Crystal & Space group & Functional & Result \\
\hline
rubidium tetrafluoroborate (RbBF$_4$) & F$\bar{4}$3m, #216 & r²SCAN & density 2.88 g/cm³; energy above competing phases 35 meV/atom; cohesive energy 4.96 eV/atom \\
MnThF8 & Amm2 & r²SCAN & density 4.68 g/cm³; energy above competing phases 38 meV/atom; cohesive energy 5.09 eV/atom \\
Ni$_2$NbTe$_2$ & Pnma, #62 & r2SCAN+rVV10 & density 7.78 g/cm³; energy above competing phases 7 meV/atom; cohesive energy 4.72 eV/atom; states at Fermi level 0.54 per eV per atom \\
Sb$_3$AsO$_6$ & R$\bar{3}$m, #166 & GGA-PBE & density 4.54 g/cm³; energy above competing phases 10 meV/atom; cohesive energy 4.24 eV/atom \\